Simulation summary

trigonal B₂NP [P3m1, No. 156] (+3% biaxial strain in the (11-20) plane) was studied in PBEsol on HSE06 bands with spin–orbit coupling (remark: doubtful), where its mobility of electrons along the normal to the strained plane at T = 300 K equals 101.2 cm²/(V s).